First-principles data

Ni5CoSi3 (space group #38)
functional: HSE06
density of states within about 0.2 eV of the Fermi level: 0.220 states/eV per atom

Ca3MgZn3 (space group Imm2)
functional: r2SCAN
density of states within about 0.2 eV of the Fermi level: 0.661 states/eV per atom